Q: What does r²SCAN give for CoSn3 (space group P21/m)?
A: The product of resistivity and electron mean free path along the least favourable axis is 33.3 ×10⁻¹⁶ Ω m² and the current spin polarisation P is 85 %.

Q: What does r²SCAN give for KMoNbO6 (space group P3, No. 143)?
A: The hull distance is 48 meV per atom, the cohesive energy per atom is 5.78 eV atom⁻¹ and the crystal density is 3.83 g cm⁻³.

Q: What does r²SCAN give for Fe3Zn13 (space group Amm2, No. 38)?
A: The N_3d(EF) of Fe in states/(eV·Fe atom) is 0.84 and the N_3d(EF) of Zn in states/(eV·Zn atom) is 0.008.

Task: estimate the r²SCAN result for Cu3Sn (space group Pm-3m).
Answer: EFG tensor eigenvalue Vzz for Cu -2.46 ×10²¹ V/m², quadrupole asymmetry parameter for copper 0.00, size of the Cu NMR quadrupolar coupling CQ 13.1 MHz, highest pure quadrupole resonance frequency of copper 6.54 MHz and EFG tensor eigenvalue Vzz for Sn 0.00 ×10²¹ V/m²